DFT results

YAlSi (space group Cmcm), (100) surface, 4.0 Å film
functional: AM05
remark: doubtful: it includes the strain energy of another functional's geometry
surface energy γ: 1.49 J/m^2

2H-AlP, (101̄0) surface, 16.7 Å thick
functional: PBE+D3
remark: doubtful: it includes the strain energy of another functional's geometry
surface energy γ: 1.00 J/m^2

ZrMoTe8 (space group P422), (100) surface, 12.9 Å film
functional: PET-OMAD-S (machine-learned potential)
surface energy γ: 0.17 J/m^2

rock-salt SrSe (space group Fm-3m), (110) surface, 15.4 Å film
functional: DFT (PBEsol)
surface energy γ: 0.80 J/m^2

Cu, (110) surface, 6.3 Å thick
functional: PET-OMAD-S (machine-learned potential)
surface energy γ: 1.97 J/m^2
expt.: Cu (Fm-3m): mean surface energy = 1.725 J/m² (crystal-vapor)

AlSc₂Zn (space group Fm3̄m, No. 225), (110) surface, 7.1 Å thick
functional: PET-OMat-S (machine-learned potential)
surface energy γ: 1.24 J/m^2

GaP, (110) surface, 17.5 Å thick
functional: r2SCAN meta-GGA
surface energy γ: 0.92 J/m^2
expt.: surface energy = 1.9 J/m² (zinc-blende, (110) face)

ordered TiGa₀.₅Al₀.₅ (space group Pmmm, No. 47), (110) surface, 4.6 Å thick
functional: r2SCAN meta-GGA
surface energy γ: 1.85 J/m^2

AgLi₂Pb (space group F4̄3m, No. 216), (110) surface, 7.0 Å thick
functional: PET-MAD-S 1.6 (machine-learned potential)
surface energy γ: 0.63 J/m^2

MoSi₆W₂ (space group C2/m, No. 12), (100) surface, 11.8 Å thick
functional: MACE-MPA-0 (machine-learned potential)
surface energy γ: 2.34 J/m^2

InPb4Te5 (space group I4/mmm), (100) surface, 9.0 Å film
functional: PET-MAD-S 1.6 (machine-learned potential)
surface energy γ: 0.25 J/m^2

ordered Sc₀.₅In₀.₅N (space group R3̄m, No. 166), (101̄0) surface, 5.6 Å thick
functional: DFT (PBE)
remark: doubtful: it includes the strain energy of another functional's geometry
surface energy γ: 2.35 J/m^2